{"compound": "Be3ZnSeTe3", "space_group": "Pmm2", "method": "B1WC", "theoretical band gap Eg [eV]": 2.25}
{"compound": "Sc2SbBi(010) surface", "space_group": "#57", "system": "3.6 Å slab", "method": "DFT (r2SCAN)", "theoretical band gap Eg [eV]": 0.44}
{"compound": "D022 WNi3(100) surface", "system": "5.3 Å slab", "method": "HISS+SOC", "theoretical band gap Eg [eV]": 0.00}
{"compound": "Ba2SiTe4", "space_group": "P21/m", "method": "DFT (PBEsol)", "theoretical band gap Eg [eV]": 0.94}